Simulation summary

- bare TiN(100), butyltrihydroxysilane adsorbed, 1.16 nm² cell, gas at 10 Pa: transition-state theory on r2SCAN+rVV10 (remark: not checked against measurements) log10(equilibrium coverage) of the molecularly adsorbed species at 250 °C, as a fraction of sites and with reactions neglected 0.0